First-principles data

| Formula | Space group | Theory | Remark | Relative energy vs. the P-1 ordering with 50% heteroatomic pairs [meV per atom] |
|---|---|---|---|---|
| Sn3Ga2Cd2 | P-1, triclinic | HSE12 | doubtful: it includes the strain energy of another functional's geometry | -0.011 |